## gaseous GeFBr, name: bromofluorogermylene
binary-encounter-Bethe (BEB) theory on Hartree-Fock orbitals with an ωB97M-V threshold results
remark: not checked against measurements
maximum total electron-impact ionization cross section: 7.85 Å²
peak position of the electron-impact ionization cross section: 69 eV

## gaseous Si(vinyl)F3, name: trifluoro(vinyl)silane
binary-encounter-Bethe (BEB) theory on Hartree-Fock orbitals with an ωB97M-V threshold results
remark: not checked against measurements
maximum total electron-impact ionization cross section: 8.94 Å²
peak position of the electron-impact ionization cross section: 98 eV